R-3c Al6Ge5(10-11) with a P3_121 GeO2(10-10) overlayer by r2SCAN+rVV10 with HSE06 band edges => valence-band edge of GeO2 above that of Al6Ge5 -4.42 eV, conduction-band edge of GeO2 above that of Al6Ge5 0.200 eV
F-43m GaAs(110) on Fd-3m MgAl2O4(110) by r2SCAN+rVV10 with HSE06 band edges => valence-band edge of GaAs above that of MgAl2O4 4.06 eV, conduction-band edge of GaAs above that of MgAl2O4 -1.90 eV
In2AlN3 in Cmc2_1, #36 by r2SCAN+rVV10 => cell volume per atom 14 Å³/atom
Ru on GaP(001) by r2SCAN with HSE06 band edges (remark: this method failed a lab check: a barrier's change between two contacts on one III–V crystal; this method failed a lab check: a barrier's change between two nitrides or other such compounds on Si or Ge) => electron Schottky barrier 1.26 eV, hole Schottky barrier 0.973 eV
monolayer WSi2N4 stacked on monolayer GaGeTe by r2SCAN+rVV10 with HSE06 band edges (remark: this method failed a lab check: barrier for holes) => valence-band edge of GaGeTe above that of WSi2N4 0.404 eV
film of Fm-3m Pt(100) on P-43m Cu3TaS4(100) by r2SCAN+rVV10 with HSE06 band edges (remark: this method failed a lab check: a barrier's change between two metals on one substrate) => electron Schottky barrier 1.38 eV, hole Schottky barrier 1.46 eV
In0.5625Al0.125Ga0.3125As0.4375P0.5625/InxAl1−xAs (x = 0.5) heterojunction (substrate: InP(001)) by HSE06 + SOC => conduction-band edge of In0.5Al0.5As above that of In0.5625Al0.125Ga0.3125As0.4375P0.5625 0.178 eV, valence-band edge of In0.5625Al0.125Ga0.3125As0.4375P0.5625 above that of In0.5Al0.5As 0.0520 eV, calculated bandgap of In0.5625Al0.125Ga0.3125As0.4375P0.5625 1.20 eV, calculated bandgap of In0.5Al0.5As 1.43 eV
Fm-3m CaF2(110) covered by Pnma MoO3(100) by r2SCAN+rVV10 => work of interfacial separation 0.309 J/m^2, shortest distance across the interface 2.53 Å, interface dipole Δ -0.213 eV